At the harmonic transition-state theory on RPBE//rev-vdW-DF2 level, the loss of one H atom from adsorbed COOH to the Ru(0001) surface, leaving CO$_2$* and H* shows a 200 °C forward rate constant, log10(k/s⁻¹) of 2.8, a 300 °C forward rate constant, log10(k/s⁻¹) of 4.5, a 400 °C forward rate constant, log10(k/s⁻¹) of 5.8 and a log₁₀(k_−1/s⁻¹), reverse step, per site with θ = 1 for each reacting adsorbate, T = 300 °C of 3.9.